Compound & Case & Functional & Remark & IAO-derived net atomic charge q(O) in the ground state [e] \\
\hline
a-HfO$_{2}$-coated a-In$_{3}$GaZn$_{2}$O$_{8}$ & O atom (bonded to 1 Ga at 1.91 Å, 1 Hf at 2.09 Å and 2 In at 2.16 to 2.33 Å; 2.2 Å from the defect's centre; 1.1 Å into the amorphous In3GaZn2O8 from the interface) at an O vacancy (charge +2; 1.6 Å into the amorphous In3GaZn2O8 from the interface) in a stack & hybrid DFT (HSE06) & one small model of the interface; includes a wider rearrangement of the stack & -0.79 \\